{"formula": "Ca2TiSnO6", "sg": "P4mm", "case": "on the lattice of Pb2TiSnO6", "xc": "DFT-r2SCAN", "remark": "doubtful", "mean electron effective mass [m_e]": 0.77}
{"formula": "geikielite (MgTiO3)", "sg": "R-3, #148", "xc": "DFT-r2SCAN", "remark": "doubtful", "mean electron effective mass [m_e]": 3.71}